transition-state theory on r2SCAN+rVV10 run on clean (111) surface of platinum, reaction [C6H7N]* + Ru(tmm)(CO)3 → [C6H7N]Ru(tmm)(CO)2* + CO (Ru(tmm)(CO)3 = tricarbonyl(trimethylenemethane)ruthenium) at a full inhibitor layer of aniline (bound by aniline → aniline*; 1.8 per nm²), A = 1.67 nm², P = 10 Pa (remark: not checked against measurements; the separated products may be too high; with estimated vibrations) finished: Arrhenius activation energy of desorption of the gaseous product (250 °C) = 2.15 eV, log10 of the prefactor of desorption of the gaseous product in s⁻¹ (250 °C) = 13.8, log10 of the rate constant of desorption of the gaseous product in s⁻¹ (250 °C) = -6.9
HSE06 run on P21/c Hf0.5Zr0.5O2 with 3.12% of the cations replaced by Ca, charge-balanced by O vacancies at 1.56% site concentration, σ = 0, single SQS configuration, Zr16Hf15CaO63 finished: mean static permittivity (at fixed strain) = 18.0, lowest principal static permittivity (at fixed strain) = 15.3, middle principal static permittivity (at fixed strain) = 18.7, highest principal static permittivity (at fixed strain) = 20.0
HSE06-D3(BJ)//r2SCAN+rVV10 run on In0.5Ga0.5P(001)-2×2:H, reaction CH3(g) + H* → CH4(g) (abstraction by a radical) at a surface P atom, one hydrogen atom per dimer, 1.28 nm² surface cell (remark: r2SCAN+rVV10 missed its lab check on barriers; no saddle was found; one random arrangement of the alloy) finished: overall barrier (largest rise from any state to a later one, desorption included) = 0.20 eV
ωB97M-V//r2SCAN+rVV10 run on (01-12) surface of α-AlF3 at its pentacoordinate site, reaction Al* + 3 F* + 3 Ga(NMe2)3(g) → Al vacancy + Al(NMe2)3(g) + 3 GaF(NMe2)2(g) at a top Al atom (originally bonded to 5 F), A = 1.92 nm² per surface cell (remark: r2SCAN+rVV10 missed its lab check on which materials etch) finished: overall reaction energy per atom removed = 6.45 eV
RPBE + dilute-defect thermodynamics with r2SCAN vibrations run on cubic rhodium silicide (RhSi) in P2_13, no. 198, rhodium self-interstitial (Rh_i), interstitial void site, not a split interstitial, lowest-energy configuration found (remark: not checked against measurements) finished: log10 of the equilibrium concentration per lattice site at 400 °C (stoichiometric crystal) = -24.4, log10 of the equilibrium concentration per lattice site at 400 °C (0.2 at.% excess Rh) = -19.8, log10 of the equilibrium concentration per lattice site at 400 °C (0.2 at.% excess Si) = -29.0
harmonic transition-state theory on RPBE//rev-vdW-DF2 run on adsorbed Si3H8 + adsorbed Cl → adsorbed SiH3SiH2SiH2 + adsorbed HCl on Si-terminated tetragonal MoSi2(112) finished: log10 of the forward rate constant in s⁻¹ (200 °C, per site at unit coverages) = -4.6, log10 of the forward rate constant in s⁻¹ (300 °C, per site at unit coverages) = -1.6, log10 of the forward rate constant in s⁻¹ (400 °C, per site at unit coverages) = 0.4, log10 of the backward rate constant in s⁻¹ (300 °C, per site at unit coverages) = 3.2
transition-state theory on rev-vdW-DF2//r2SCAN+rVV10 run on a-Si3N4 with 4.3 NH2/nm² and 4.3 NH/nm², reaction C4H7O2* + H2 → nPrCOOH + H* at a full inhibitor layer of butanoic acid (bound by nPrCOOH + NH2* → C4H7O2* + NH3; 4.3 per nm²), A = 1.16 nm², P = 10 Pa (remark: r2SCAN+rVV10 missed its lab check on layers' densities and losses; its edge-sharing tetrahedra may be unusually reactive; one patch of a glass that a learned potential made; the loss may only thin the layer; the slab has a lower form) finished: log10 of the net rate per site in s⁻¹, ignoring competing reactions (150 °C) = -19.0, log10 of the net rate per site in s⁻¹, ignoring competing reactions (250 °C) = -14.9, log10 of the net rate per site in s⁻¹, ignoring competing reactions (350 °C) = -12.2, log10 of the net rate per site in s⁻¹, ignoring competing reactions (450 °C) = -10.2
RPBE//rev-vdW-DF2 run on monoclinic tungsten oxide (W17O47) in P2/m, no. 10 (remark: open d shells are described poorly without a U; only collinear orders in a small cell were searched) finished: net magnetic moment per formula unit = 1.42 μB, largest atomic moment = 0.33 μB
r2SCAN + harmonic transition-state theory run on non-defect Ga-O bond near the interface of a-InGa3Zn2O8 covered by a-HfO2, 2.2 Å into the amorphous InGa3Zn2O8 from interface 1, total charge 0, reaction: Ga-O + H2O → Ga-OH + H-O (remark: one path at one site in one model; may include a change elsewhere in the stack; only H's modes are counted, with one too many at the saddle; no tunnelling; not checked against measurements) finished: kinetic isotope effect on the forward rate, hydrogen over deuterium (at 125 °C) = 1.0, kinetic isotope effect on the forward rate, hydrogen over deuterium (at 400 °C) = 1.0, kinetic isotope effect on the reverse rate, hydrogen over deuterium (at 125 °C) = 1.1, kinetic isotope effect on the reverse rate, hydrogen over deuterium (at 400 °C) = 1.1
PBEsol ΔSCF on r2SCAN geometries run on α-quartz SiO2 in P3_221, no. 154, fluorine–vacancy complex (F_O–v_Si), charge +1, atom: Si with 1 F at 1.58 Å and 3 O at 1.61 to 1.62 Å, 1.6 Å from the defect (remark: such values missed their lab check; an unsure alignment; the frozen core may make Si's shifts 10 to 20% too large) finished: core-level Si 2p binding-energy shift (relative to the perfect crystal) = 0.72 eV
r2SCAN with HSE06 band edges run on wurtzite ZnO in P63mc, Nb on Zn's site, with chemical potentials relative to the elements of 0 eV for Nb and 0 eV for Zn (remark: an unsure finite-size correction; not checked against measurements) finished: formation energy with Fermi level at valence band top (charge +3) = -7.19 eV, formation energy with Fermi level in mid gap = -3.38 eV
ωB97M-V/SMD//B3LYP-D4 run on aqueous scission of the tin–oxygen bond in Sn(OH)3-OSn(OH)3 (a molecular model for SnO2) by HF in the presence of H3O⁺, microsolvated by 3 additional H2O, c(preassociated etchant) = 1 mol/L, entering ligand first adds to the metal center (remark: this method missed its lab check; includes the metal's uptake of water; the metal may hold too few waters; forms with a further bridge, which can be much lower, were left out) finished: electronic energy of the reactant complex relative to the separated reactants = -185.2 kJ/mol, electronic energy of the first transition state relative to the separated reactants (Sn-F forms) = -170.4 kJ/mol, electronic energy of the intermediate relative to the separated reactants (with the bond whole and a new group other than water on the metal) = -244.2 kJ/mol, electronic energy of the second transition state relative to the separated reactants (Sn-O breaks) = -188.2 kJ/mol, electronic energy of the product complex relative to the separated reactants = -199.6 kJ/mol
LAK on r2SCAN geometries run on amorphous indium gallium zinc oxide with an atomic ratio of In:Ga:Zn = 4:2:3, O atom (bonded to 4 In at 2.17 to 2.35 Å), pristine structure from quench run 2 (remark: such values missed their lab check; a learned potential made the glass; the sign means little, as η is near 1) finished: quadrupole coupling C_Q of ¹⁷O = 2.66 MHz
HSE06 + a hydrogenic model with r2SCAN's band mass run on wurtzite InN in P6_3mc, no. 186, tantalum interstitial (Ta_i) (remark: an unsure finite-size correction; a lower state may be missing; spin-orbit coupling matters here, and is left out; less sure for a partly filled d or f shell; the guest may have taken a host atom's site; this method missed its lab check) finished: transition level above valence band (+5/+4) = 0.55 eV, transition level below conduction band (+5/+4) = 0.13 eV
transition-state theory on r2SCAN+rVV10 run on hydroxylated monoclinic ZrO2(-111), with 4.5 bridging OH per nm², reaction O-H* + Ru(tmm)(CO)3 → O-Ru(CO)3(tmm·H)* (Ru(tmm)(CO)3 = tricarbonyl(trimethylenemethane)ruthenium) at a full inhibitor layer of trimethoxy(propyl)silane (bound by Si(nPr)(OMe)3 + H* → SiC5H13O2* + CH4O; 2.3 per nm²), 1.33 nm² cell, gas at 10 Pa (remark: not checked against measurements; from a constrained structure, not a true saddle; with estimated vibrations) finished: Arrhenius activation energy of the reaction from the adsorbed state (250 °C) = 3.60 eV, log10 of the prefactor of the reaction from the adsorbed state in s⁻¹ (250 °C) = 13.2, log10 of the rate constant of the reaction from the adsorbed state in s⁻¹ (250 °C) = -21.4, log10 of the reaction probability per collision (250 °C) = -35.1
LAK on r2SCAN geometries run on InGaZnO4 (amorphous, quench rate = 3 K/ps), O atom (bonded to 1 Ga and 2 Zn; 2.67 Å from the defect) at interstitial H (charge -1; as H on metal; nearest metals Zn at 1.8 Å, In at 1.9 Å, Zn at 2.5 Å, In at 3.4 Å and Zn at 3.5 Å) (remark: such values missed their lab check; a learned potential made the glass; usually not the lowest form at this charge; includes a lasting rearrangement of the glass) finished: quadrupole coupling C_Q of ¹⁷O = 5.64 MHz
transition-state theory on r2SCAN+rVV10 run on GaN (10-10) surface, otherwise clean, reaction In(CH3)2* → InCH3* + CH3* (decomposition of an adsorbed fragment; the group's CH3 moves to a surface Ga atom that is three or more bonds from its site, and its In atom bonds to a surface N atom that is two bonds from its site) at two bonded surface atoms (Ga-H and N-In(CH3)2), lateral cell area of 1.32 nm² (remark: this method missed its lab check on barriers; the surface rearranged as it relaxed) finished: log10 of the rate constant of crossing the barrier in s⁻¹ (700 °C) = 11.6, log10 of the rate constant of crossing the barrier in s⁻¹ (900 °C) = 11.7, log10 of the rate constant of crossing the barrier in s⁻¹ (1100 °C) = 11.8
PBE0-D3(BJ)//ωB97X-D3(BJ) run on gaseous TiMe3⁻, triplet, anion of: trimethyltitanium (remark: the singlet is spin-contaminated, so the true gap may differ much; a ground state's spin is unsure) finished: electronic energy of the singlet relative to the triplet = 0.18 eV
r2SCAN run on diffusion of the Co self-interstitial along the coincidence interface of B20 CoSi(001) with TiN(001), 4:9 surface unit cells, twist angle 0°, in-plane strain in TiN of -2.4% and -2.4% (remark: this method missed its lab check; an idealized interface; the host has moments that may be an artifact; not relaxed in its magnetic state; the interface was relaxed in a higher electronic state) finished: segregation energy from the same defect in bulk CoSi (negative if bound) = -4.37 eV
rev-vdW-DF2 run on Si3H8 adsorbed on Si-terminated Mo3Si(110) finished: zero-point energy change on adsorption = 0 eV, net Bader charge on the adsorbate = -0.48 e, work function change on adsorption (one adsorbate per 1.35 nm²) = -0.01 eV, highest harmonic wavenumber of the adsorbate = 2120 cm-1
PBEsol on rescaled r2SCAN geometries run on hexagonal Os in P6_3/mmc, no. 194, suspended (11-20)-oriented film, 0.41 nm in thickness,, 3 monolayers, 300 K, transport along [0001] (remark: not checked against measurements; functionals differ widely on its moments) finished: ballistic conductance per width (Fermi level shifted by -0.2 eV) = 6.94 G₀/nm, ballistic conductance per width (Fermi level shifted by -0.1 eV) = 7.16 G₀/nm, ballistic conductance per width (Fermi level shifted by +0.1 eV) = 8.08 G₀/nm, ballistic conductance per width (Fermi level shifted by +0.2 eV) = 8.29 G₀/nm
r2SCAN on r2SCAN+rVV10 geometries run on amorphous Si28B6P4O75 (BPSG, 3 B : 2 P : 14 Si), reaction P-O + NH3 → P-NH2 + H-O of one molecule with one P-O bond, at the bond giving the lowest saddle point located (remark: barely checked against measurements; the glass is a bond-switching model; probably about 0.2 eV too low, to judge by coupled cluster on molecules; includes the molecule's move from another atom, where it may react more easily) finished: activation barrier (from the molecule's lowest state beside the bond) = 1.95 eV
HSE06 run on diamond cubic Si, carbon–zinc complex (C_Si–Zn_Si), charge 0, spin 1, about C3v symmetry, nucleus: Si with 4 Si at 2.35 to 2.37 Å, 2.35 Å from the atom with the most spin, mean of 3 alike finished: net spin on the atom (in its Voronoi cell) = 0.007 electrons, net s spin on the atom (in its PAW sphere) = -0.001 electrons, net d spin on the atom (in its PAW sphere) = 0.002 electrons
B2GP-PLYP-D3(BJ)//ωB97X-D3(BJ) run on gas-phase ion-pair formation e⁻ + SH(OiPr) → SH⁻ + OiPr⁺ (rearranged) + e⁻ (remark: not checked against measurements) finished: thermochemical threshold energy at 0 K = 5.96 eV